Calculated properties

Compound, System, Functional, Remark, Quadrupole coupling C_Q of ¹¹⁵In [MHz]
amorphous InGaZnO4 quenched at 3 K/ps, "In atom (bonded to 5 O at 2.10 to 2.35 Å), defect-free quenched configuration #7", HSE06 on r2SCAN geometries, "such values missed their lab check, which had only other elements; a learned potential made the glass; the sign means little, as η is near 1", 169